{"compound": "V3W6Mo2", "space_group": "C2/m", "system": "(310) surface", "method": "DFT-r2SCAN", "specific surface energy [J m⁻²]": 3.54}
{"compound": "orthorhombic Be5Si2N6", "space_group": "Pmm2", "method": "DFT-HSE06", "calculated minimum direct band gap [eV]": 4.46, "crystallographic density D_x [g/cc]": 3.11, "signed distance to the hull of all other phases (positive above) [meV atom⁻¹]": 43}
{"compound": "CuSbTeSe", "space_group": "P21/m", "method": "an independent-particle absorption spectrum (r2SCAN, shifted to HSE06's gap)", "calculated absorption onset relative to the band gap [eV]": 0.23, "double refraction for 589 nm light": 0.548, "real refractive index (589 nm)": 4.90}
{"compound": "orthorhombic VCu2LiO4", "space_group": "Pmn2_1", "method": "DFT-HSE06", "formation energy [eV atom⁻¹]": -1.67}